Computed values

Crystal & Space group & Functional & Remark & Result \\
\hline
trigonal MgZn$_2$Te$_3$ & P3m1, #156 & PBEsol & doubtful & c-axis lattice thermal conductivity at 300 K 8.194 W/m·K \\
rhombohedral HgPb$_4$S$_5$ & R$\bar{3}$m, #166 & HSE06 & doubtful & electron band mass 0.19 m_0 \\
triclinic Pt$_2$Te$_2$ClF$_3$ & P1, #1 & LDA & - & calculated energy gap 1.29 eV \\
tetragonal BaCd$_2$AgZn & I4mm, #107 & AM05 & - & calculated energy gap 0.00 eV \\